formula & space group & case & functional & remark & result \\
\hline
MoO2F on Mo(321) & - & - & detailed balance with unit sticking on rev-vdW-DF2 & this method missed its lab check on binding energies & base-10 logarithm of the desorption rate constant in s⁻¹ at 200 °C -46.6; base-10 logarithm of the desorption rate constant in s⁻¹ at 300 °C -35.3; base-10 logarithm of the desorption rate constant in s⁻¹ at 400 °C -27.3 \\
In-Zn-O in the amorphous phase (In:Zn at. ratio 2:1) & - & In atom (bonded to 6 O; 3.80 Å from the defect) at an O vacancy (charge +2; the missing O was bonded to 4 In; nearest metals In at 2.0 Å, In at 2.1 Å, In at 2.3 Å, In at 2.6 Å and In at 3.4 Å) & HSE06 on r²SCAN geometries & such values missed their lab check, which had only other elements; a learned potential made the glass & ¹¹⁵In NMR quadrupolar coupling parameter C_Q -256 MHz \\
a-SiO2 (4.1 OH/nm²) & - & reaction O-H* + Hf(MeCp)2Me(OMe) → O-Hf(MeCp)2Me* + MeOH (Hf(MeCp)2Me(OMe) = methoxo(methyl)bis(methylcyclopentadienyl)hafnium) at a full inhibitor layer of acetic acid (bound by AcOH + OH* → C2H3O2* + H2O; 3.4 per nm²), 1.45 nm² cell & rev-vdW-DF2//r²SCAN+rVV10 & not checked against measurements; a spectator ligand has slipped on or left its metal; from a constrained structure, not a true saddle; one patch of a glass that a learned potential made; the slab has a lower form & TS energy relative to separated reactants 1.29 eV; energy barrier with respect to the adsorbed state 2.05 eV; change in transition-state energy on inhibition, inhibited minus uninhibited, most favourable site on each surface 2.02 eV \\
HfZrO4 & Pc & Ti migration by the interstitial mechanism, an ordered alloy, path: the lowest for long-range travel along one line, charge +2 & PBEsol & depends on the cell's size; a change of spin could lower the barrier; a rival form or path lies close; not checked against measurements & migration volume (positive if pressure raises the barrier) 2.5 Å³ \\
isolated neutral Te–Ir atom pair & - & lowest electronic state found, head-on collision, by centre-of-mass energy & scalar-relativistic Hartree-Fock & not checked against measurements; lacks spin-orbit coupling, which matters here & closest-approach distance at 1 eV 2.062 Å; closest-approach distance at 3 eV 1.964 Å; closest-approach distance at 10 eV 1.773 Å; closest-approach distance at 30 eV 1.551 Å; closest-approach distance at 100 eV 1.275 Å \\
the gas-phase dissociative ionization e⁻ + TaCl5(NH3) → TaCl5 + NH3⁺ + 2 e⁻ & - & - & r²SCAN-D4//ωB97X-D3(BJ) & not checked against measurements & thermochemical threshold at 0 K 11.10 eV \\
substitutional Si on Ti sites at the (131) twin boundary of C54-TiSi2 & - & one antisite atom per 0.73 nm², with a the shortest axis and c the longest & PBEsol & not checked against measurements & segregation energy at the most stable site, relative to a substitutional site in bulk TiSi2 (negative = favorable segregation) -1.17 eV \\
amorphous In-Ga-Zn-O (In:Ga:Zn = 2:1:2) & - & O atom (neighbours Ga at 1.92 Å (which has 5 O), Ga at 2.05 Å (5 O), In at 2.40 Å (7 O), In at 2.44 Å (6 O)), defect-free, quenched sample 1 & r²SCAN ΔSCF & not checked against measurements; a learned potential made the glass & O 1s BE shift vs. mean O BE of the defect-free film -0.44 eV \\
bare W(110) & - & surface W atom (bonded to 14 W; 2.2 Å below the surface's top heavy atom; one of 16 alike) & r²SCAN+rVV10 & - & smallest bonded W–W distance 2.68 Å; upper end of the W–W bond-length range 3.17 Å \\
MgO & Fm-3m & Fe on Mg's site, charge +1, 5 unpaired electrons, no free-carrier scattering, 1e20 defects/cm³ & HSE06 (partly with r²SCAN force constants) + T-matrix and Boltzmann transport & the same calculation in r2SCAN missed its lab check on dopants that give free carriers; the defect's scattering is probably a little low; leaves out scattering by the defect's spin or reorientation & κ_L reduction at 300 K 15 %; 1/κ_defective − 1/κ_pristine at 300 K 3.1 m K/kW \\
GaN(0001) surface with spectator H adatoms away from the reaction site & - & reaction NH2* + H* → NH3(g) (recombinative desorption) at two neighbouring top atoms (Al-NH2 and Ga-H), H on three top atoms in four, 1.05 nm² cell & HSE06-D3(BJ)//r²SCAN+rVV10 & r2SCAN+rVV10 missed its lab check on barriers & activation energy 1.46 eV; reverse barrier from the adsorbed products 0.50 eV; overall kinetic barrier for reaction and desorption (largest cumulative climb between any state and a later one) 3.16 eV \\
amorphous Si3N4, surface groups: 4.3 NH2/nm² + 4.3 NH/nm² & - & reaction N-H* + MoCl5 → N-MoCl4* + HCl at a full inhibitor layer of hexafluoroacetylacetone (enol) (bound by Hhfac + NH2* → C5HO2F6* + NH3; 1.7 per nm²), less one molecule per cell,, 1.16 nm² cell, gas at 10 Pa & transition-state theory on rev-vdW-DF2//r²SCAN+rVV10 & not checked against measurements; its edge-sharing tetrahedra may be unusually reactive; one patch of a glass that a learned potential made; the slab has a lower form; with estimated vibrations & Arrhenius activation energy of the surface reaction starting from the adsorbed state at 400 °C 1.09 eV; log10(k/s⁻¹) from the adsorbed state at 400 °C 5.0; log10 of the rate constant of the reverse reaction in s⁻¹ at 400 °C 10.4; log10 of the probability of reaction per gas-surface collision at 400 °C -4.8 \\
orthorhombic NiSi & Pnma, no. 62 & - & r2SCAN & not checked against measurements & aa component of the squared intraband plasma frequency, (ħω_p,aa)² 33.3 eV²; squared Drude plasma frequency (ħω_p)² along b 30.4 eV²; square of the intraband plasma energy along the c axis 24.7 eV² \\
Ni2Si & Pnma & randomly placed Ni atoms on Si sites, 3.1 per 100 lattice sites, or 9% of the Si sites & PBEsol & - & shortest Si–Si distance 2.97 Å; d_min(Si–Ni) 2.23 Å; shortest Ni–Ni distance 2.33 Å \\
4H-SiC & P63mc & interstitial H next to interstitial O, in its lowest form at each charge & HSE06 & not checked against measurements & lowest principal elastic dipole moment at charge +1 and E_F = E_v (positive sign: defect expands the lattice) 5.5 eV; intermediate principal double-force moment of the defect (elastic dipole, positive = expansive), charge +1, Fermi level at the top of the valence band 11.9 eV; highest elastic dipole principal value for the defect with charge +1, Fermi level at the top of the valence band (expansion positive) 31.4 eV \\
gaseous Al(NMe2)3 & - & name: tris(dimethylamido)aluminium & r²SCAN-D4//ωB97X-D3(BJ) & not checked against measurements & adiabatic ionisation energy 7.22 eV \\
O-vacancy defect in low-density a-InGaZnO4 (4.75 g cm⁻³) & - & 168-atom sample no. 5 & DD-PBE0 & a learned potential made the glass; not checked against measurements & (+2/0) charge transition level below the conduction band minimum, between the most stable site of each charge state 0.80 eV \\
gas-phase dissociative ionization e⁻ + AlMe(NHMe) → AlMe⁺ + NHMe + 2 e⁻ & - & - & B2GP-PLYP-D3(BJ)//ωB97X-D3(BJ) & not checked against measurements & thermochemical threshold at 0 K 10.38 eV \\
amorphous In-Ga-Zn oxide (In:Ga:Zn = 4:2:3) & - & O atom (bonded to 1 In and 2 Ga; 3.68 Å from the defect) at an O vacancy (charge +2; the missing O was bonded to 3 In; nearest metals In at 2.3 Å, In at 2.4 Å, In at 2.7 Å, Ga at 3.0 Å and Zn at 3.1 Å) & r2SCAN & such values missed their lab check; a learned potential made the glass; includes a lasting rearrangement of the glass & ¹⁷O quadrupole coupling constant (C_Q) 3.71 MHz; EFG tensor asymmetry 0.46 \\
(0001)-oriented α-Al2O3 with a hydroxylated surface (15.3 bridging OH sites/nm²) & - & band of the O-H stretch of hydrogen-bonded OH bonded to two Al (the 3rd highest in wavenumber of 3 such; one mode per cell) at the reacting site after the step O-H* + MoF6 → O-MoF5* + HF, 1.4 nm² cell & PBEsol & such values missed their lab check in r2SCAN+rVV10; the product may have lower forms & ω_harm 3464 cm-1 \\
aqueous [Mn(OH)4]²⁻ & - & tetrahedral, sextet & B3LYP-D4/C-PCM with no outer waters & - & length of the O–H bond to the most positive H atom 0.967 Å; vibrational ZPE 116.9 kJ/mol; harmonic ν_s(Mn–L) 404 cm-1; manganese coordination number (CN) 4 \\
Sc single atom + V_Se(top) in free-standing 1T-PtSe2 monolayer & - & - & HSE06+rVV10 on r²SCAN+rVV10 geometries & the same calculation in r2SCAN+rVV10 missed its lab check & saddle-point energy for permeation relative to the free atom -4.90 eV; energy of the penetration transition state referenced to the adatom on the pristine sheet -0.64 eV \\
amorphous In-Ga-Zn oxide (In:Ga:Zn = 2:1:1) & - & Zn atom (bonded to 4 O at 1.89 to 2.07 Å) (the lower in coupling of 2 such), defect-free, quenched sample 7 & r2SCAN & such values missed their lab check; a learned potential made the glass & ⁶⁷Zn NQCC (C_Q) 23.1 MHz; EFG tensor asymmetry 0.55 \\
gas-phase dissociation MgMe2 → MgMe + CH3 & - & - & r²SCAN-D4//ωB97X-D3(BJ) & not checked against measurements & dissociation energy at 0 K 2.44 eV \\